First-principles data

formula & space group & case & theory & highest power factor over relaxation time (with a coefficient of at least 100 microvolt per K, 300 K) [×10¹⁰ W/(m K² s)] \\
\hline
orthorhombic AgBaSScSe$_{2}$ & Cmcm & conduction electrons & r2SCAN+SOC & 5.0 \\